Calculated properties

1. BeTe (space group F-43m): r2SCAN+rVV10 hole eff. mass (directional harmonic avg.) 0.282 m0
2. Sn2Sb2Se5 (space group #164): DFT (r2SCAN) (remark: doubtful: the k-points may have missed a band edge, or a crossing of bands) theoretical largest energy gap near the Fermi level 0.337 eV, theoretical energy gap between occupied and unoccupied states 0.337 eV
3. rock-salt CaO (space group Fm-3m), In substituting for Ca, 1 in 27: HSEsol theoretical largest energy gap near the Fermi level 3.384 eV, theoretical energy gap between occupied and unoccupied states 1.036 eV, net spin magnetic moment per cell 1 μ_B, largest local spin magnetic moment μ_spin 0.274 μ_B [measured: undoped CaO (Fm-3m): band gap = 7.0 eV]
4. RuCuZn2 (space group #225), (110) slab, 4.2 Å thin film: DFT (PBEsol) work function Φ 4.51 eV
5. Li2O (space group Pnma), P substituting for O, 12.5% P: DFT (r2SCAN) net spin magnetic moment per cell 1 μ_B, largest local spin magnetic moment μ_spin 0.443 μ_B
6. Zr6BiSb (space group Pm-3), neutral Bi-on-Sb antisite, 32-atom cell, from the pure elements: DFT (r2SCAN) ΔE_f 0.80 eV
7. ordered In0.5Al0.5P0.25Sb0.5As0.25 (space group #35): DFT (PBEsol) formation energy from the elements -0.17 eV atom⁻¹
8. Co2PdNi (space group #187): DFT (PBEsol) min. optical phonon freq. at Γ (imag. as negative) 95.53 cm-1
9. ZrO2 (space group #12), (010) slab, 11.8 Å thin film: DFT (PBEsol) surface energy γ 1.36 J/m^2 [measured: ZrO2 (phase not stated): mean surface energy = 0.6 J/m²]
10. Mg5HfAg4 (space group #123), neutral magnesium monovacancy (site 2 of 3), supercell size: 40 atoms: DFT (PBEsol) near-Fermi-level density of states (DOS, window half-width ≈ 0.4 eV) 0.474 states/eV per atom
11. TaMoS2Te2 (space group #6), ultrathin sheet, 1 layer thick: DFT (LDA) near-Fermi-level density of states (DOS, window half-width ≈ 0.2 eV) 0.669 states/eV per atom
12. LaY3LuP5 (space group #8): SCAN near-Fermi-level density of states (DOS, window half-width ≈ 0.4 eV) 0.085 states/eV per atom